Calculated properties

r²SCAN run on rhombohedral NaLi2Ag3C6 [R32, No. 155] finished: hole eff. mass (directional harmonic avg.) = 1.387 m₀, maximum zone-centre phonon frequency ω_max of the modelled cell = 2013 cm-1, ΔE_mix vs. P-6m2 LiAgC2 and P-6m2 NaAgC2 = 1.991 meV per atom